Simulation summary

a-FeB (atomic ratio Fe:B = 76:24) | r2SCAN (remark: a learned potential made the glass) | density 7.269 g/cm³ | mean coordination 12.075 | mean bond length 2.452 Å | formation energy 0.006 eV/atom
amorphous Sb34Te66 | r2SCAN+rVV10 (remark: a learned potential made the glass) | density 5.92 g/cm³
non-crystalline Hf–Y–Si–O (24.4 at.% Hf, 6.5 at.% Y, 3.4 at.% Si and 65.6 at.% O) | r2SCAN+rVV10 (remark: a learned potential made the glass) | density 8.045 g/cm³ | Young's modulus 136.529 GPa | mean coordination of the cations 6.205 | mean bond length 2.119 Å | formation energy -3.684 eV/atom
non-crystalline Si–B–Al–O–N (14.4 at.% Si, 13.9 at.% B, 12.7 at.% Al, 39.5 at.% O and 19.5 at.% N) | r2SCAN+rVV10 (remark: a learned potential made the glass) | density 2.633 g/cm³ | Young's modulus 129.517 GPa | mean coordination of the cations 3.807 | mean bond length 1.664 Å | formation energy -2.229 eV/atom
non-crystalline Si–Sc–Al–Ta–O (21.7 at.% Si, 7.7 at.% Sc, 3.8 at.% Al, 1.7 at.% Ta and 65 at.% O) | a learned potential | density 2.821 g/cm³ | number density 70.335 atoms/nm³ | mean coordination of the cations 4.401
non-crystalline Ta–Ga–Bi–O (21.6 at.% Ta, 8.2 at.% Ga, 1.6 at.% Bi and 68.7 at.% O) | r2SCAN+rVV10 (remark: a learned potential made the glass) | density 7.15 g/cm³
non-crystalline GeTe (atomic ratio Ge:Te = 26:74) | a learned potential | density 5.307 g/cm³ | number density 28.208 atoms/nm³ | mean coordination 2.665
amorphous Si14Ge5Se81 | r2SCAN+rVV10 (remark: a learned potential made the glass) | density 3.86 g/cm³
non-crystalline GeSiAsSe (atomic ratio Ge:Si:As:Se = 9:10:27:54) | r2SCAN+rVV10 (remark: a learned potential made the glass) | density 4.05 g/cm³
amorphous Mo72Ti16Ta12 | r2SCAN (remark: a learned potential made the glass; some cells are partly ordered) | density 9.90 g/cm³
non-crystalline GeSiAsSe (atomic ratio Ge:Si:As:Se = 20:12:5:63) | r2SCAN+rVV10 (remark: a learned potential made the glass) | density 3.94 g/cm³
non-crystalline GeSbTe (atomic ratio Ge:Sb:Te = 23:37:40) | r2SCAN+rVV10 (remark: a learned potential made the glass) | density 5.802 g/cm³ | Young's modulus 26.925 GPa | mean coordination 2.938 | mean bond length 2.785 Å | formation energy 0.068 eV/atom
non-crystalline Al–Ta–O (22 at.% Al, 12.9 at.% Ta and 65.2 at.% O) | r2SCAN+rVV10 (remark: a learned potential made the glass) | density 5.376 g/cm³ | Young's modulus 120.813 GPa | mean coordination of the cations 4.962 | mean bond length 1.876 Å | formation energy -3.123 eV/atom
non-crystalline Hf–Zr–O–N (19.1 at.% Hf, 16.9 at.% Zr, 48 at.% O and 16 at.% N) | r2SCAN+rVV10 (remark: a learned potential made the glass) | density 7.77 g/cm³
non-crystalline Ta–Ti–Bi–O (21.9 at.% Ta, 6.6 at.% Ti, 1.5 at.% Bi and 70.1 at.% O) | r2SCAN+rVV10 (remark: a learned potential made the glass) | density 6.995 g/cm³ | Young's modulus 93.276 GPa | mean coordination of the cations 5.701 | mean bond length 1.979 Å | formation energy -3.015 eV/atom
non-crystalline Sn–In–O (19.2 at.% Sn, 17 at.% In and 63.8 at.% O) | r2SCAN+rVV10 (remark: a learned potential made the glass) | density 6.72 g/cm³